Computed values

1. spinel cadmium aluminum oxide: DFT-r2SCAN net spin moment 0.00 Bohr magnetons per atom
2. Mn2Si [P6_3/mmc]: DFT-r2SCAN net spin moment 2.01 Bohr magnetons per atom
3. Cd5ZnO6 [P31m]: DFT-r2SCAN net spin moment 0.00 Bohr magnetons per atom
4. La4As2I3 [P-3m1]: r2SCAN+rVV10 net spin moment 0.00 Bohr magnetons per atom
5. K6Zn4O6(O2) [P-1]: DFT-r2SCAN net spin moment 0.00 Bohr magnetons per atom
6. MnCoB3 [Cmcm]: DFT-r2SCAN net spin moment 0.00 Bohr magnetons per atom
7. Ca4PtCu3 [Pmm2]: DFT-r2SCAN net spin moment 0.00 Bohr magnetons per atom
8. Sr7HfN6 [Pbcn]: DFT-r2SCAN net spin moment 0.00 Bohr magnetons per atom
9. Rb4SiTe4 [P4_2/nmc]: r2SCAN+rVV10 net spin moment 0.00 Bohr magnetons per atom
10. Cu20GeO12(AsO4)7 [P1]: r2SCAN+U (remark: the magnetic order is undecided) net spin moment 0.04 Bohr magnetons per atom
11. Ga8BiAs7 [F-43m]: r2SCAN+rVV10 net spin moment 0.00 Bohr magnetons per atom
12. In2BiTe [P-3m1]: DFT-r2SCAN net spin moment 0.00 Bohr magnetons per atom
13. Y3Ru(PO4)4 [P1]: DFT-r2SCAN (remark: the magnetic order is undecided) net spin moment 0.21 Bohr magnetons per atom
14. BaMg4Ge3 [P4/mmm]: DFT-r2SCAN net spin moment 0.00 Bohr magnetons per atom
15. K2Si4O9 (potassium tetrasilicate) [P6_3/m]: DFT-HSE06 net spin moment 0.00 Bohr magnetons per atom
16. PtSbTe [P2_13]: DFT-r2SCAN net spin moment 0.00 Bohr magnetons per atom
17. Ti4VGe3 [I4/mcm]: DFT-r2SCAN net spin moment 0.00 Bohr magnetons per atom
18. Sc2MgIr3 [Cmmm]: DFT-r2SCAN net spin moment 0.00 Bohr magnetons per atom
19. InAsS3 [Cmc2_1]: rev-vdW-DF2 net spin moment 0.00 Bohr magnetons per atom
20. TlBa16Al31O64 [P1]: DFT-r2SCAN net spin moment 0.00 Bohr magnetons per atom
21. Ta2PtSe7 [C2/m]: r2SCAN+D4 net spin moment 0.00 Bohr magnetons per atom
22. MgHfBr6 [P-31c]: r2SCAN+rVV10 net spin moment 0.00 Bohr magnetons per atom
23. GaAl3N4 [Pm]: DFT-HSE06 net spin moment 0.00 Bohr magnetons per atom
24. Nd3Fe3Sc2O12 [Ia-3d]: r2SCAN+U (remark: 4f moments left out) net spin moment 0.00 Bohr magnetons per atom
25. BaHfSe3 [P-1]: r2SCAN+rVV10 net spin moment 0.00 Bohr magnetons per atom
26. Ni2Si3 [Pnma]: DFT-r2SCAN net spin moment 0.00 Bohr magnetons per atom
27. Sr2VCl6 [P21/c]: DFT-r2SCAN (remark: the magnetic order is undecided) net spin moment 0.33 Bohr magnetons per atom
28. InTaSe2 [P-6m2]: r2SCAN+rVV10 net spin moment 0.00 Bohr magnetons per atom
29. Fe2O2(TeO3) [P21/c]: r2SCAN+U net spin moment 0.00 Bohr magnetons per atom
30. BSe (boron monoselenide) [C2/m]: HSE06+D3 net spin moment 0.00 Bohr magnetons per atom
31. Sc3AlC4 [Immm]: DFT-r2SCAN net spin moment 0.00 Bohr magnetons per atom
32. Sc2Mo3Si4 [Pnma]: DFT-r2SCAN net spin moment 0.00 Bohr magnetons per atom